First-principles data

Sn₄PbS₅ in I4 was studied in DFT (PBEsol), where its lowest optical phonon at the zone centre (negative if imaginary) equals 23.77 cm⁻¹.
Within optB88-vdW, I substituting for Te (site 1 of 2) in mitrofanovite Pt3Te4 in R-3m (1 in 16) is found to have a density of states within about 0.4 eV of the Fermi level of 0.367 states/eV per atom.
A neutral Sc vacancy defect (14-fold site) in ZnCu₂IrSc₄ in R3̄m (32-atom supercell, referenced to the pure elements) was studied in PET-OMat-S (machine-learned potential), where its formation energy equals 2.55 eV.
Cs2AsPS6 in Imm2 was studied in hybrid DFT (HSE06), where its bulk modulus equals 7 GPa.
Within HSE06+D3, an ultrathin sheet of MoW₂S₄Te₂ in Cm (1L) (remark: doubtful) is found to have an ionization potential of 5.12 eV.
Sb substituting for Se (next to 2 Mo and 1 W) in a sheet of WMoS2Se2 (1 in 12) was studied in DFT (r2SCAN) (remark: doubtful: the k-mesh, or the interpolation on it, may be too coarse), where its mean distance from the doped site to its 3 nearest neighbours equals 2.768 Å.
Within hybrid DFT (HSE06), a neutral Al vacancy (12-fold site) in TiRhAl5 in P4/mmm (28-atom cell, from the pure elements) (remark: doubtful: it includes the strain energy of another functional's geometry) is found to have a formation energy of 1.75 eV.
Al₂CoRh in P4/mmm was studied in DFT (r2SCAN) (remark: doubtful), where its volume equals 12.4 Å³ per atom.
a Cr₃Ca₂O₈(110) slab in C2/m (10.2 Å thin film) was studied in DFT (r2SCAN), where its electron affinity equals 4.63 eV.
an AlV₈(110) slab in I4/mmm (18.9 Å thin film) was studied in DFT (PBEsol), where its work function equals 4.86 eV.
Within DFT (PBEsol), Ir substituting for Ru in NbRu2Al in Fm-3m (1 in 16) is found to have a density of states within about 0.4 eV of the Fermi level of 0.265 states/eV per atom.
Within vdW-DF-C09, a neutral Cu vacancy defect in Cu₂PtC₆N₈H₆ in P3̄m1 (periodic cell with 69 atoms) is found to have a calculated widest gap near the Fermi level of 2.683 eV and a calculated gap between filled and empty levels of 0.000 eV.
K₂CsHSe₂O₈ in Cm was studied in AM05, where its mean electron effective mass equals 0.62 electron masses.
Within hybrid DFT (HSE06), BeCd2SeTe2 in Imm2 is found to have a formation energy of -0.55 eV per atom.
Sn4S3Se4Te in R3m was studied in hybrid DFT (HSE06), where its calculated widest gap near the Fermi level equals 0.641 eV and its calculated gap between filled and empty levels equals 0.641 eV.
Within r2SCAN+rVV10, a neutral Zn vacancy (site 5 of 8) in Zn8STe7 in R3m (48-atom cell) is found to have a calculated gap between filled and empty levels of 0.000 eV.